First-principles data

Q: What does r2SCAN give for Sr2Ni2In3 (C2/m, No. 12) (remark: metallic, and in good metals electrons carry most of the heat)?
A: The B/G is 1.97, the longitudinal wave velocity is 3.82 km/s, the transverse sound velocity is 2.10 km/s, the mean sound speed is 2.34 km/s, the Θ_D is 243 K and the κ_L,min is 0.54 W/m-K.

Q: What does r2SCAN give for BaLa2Pt9 (R-3m, No. 166) (remark: metallic, and in good metals electrons carry most of the heat)?
A: The B/G is 2.96, the longitudinal wave velocity is 3.88 km/s, the transverse sound velocity is 1.87 km/s, the mean sound speed is 2.10 km/s, the Θ_D is 232 K and the κ_L,min is 0.58 W/m-K.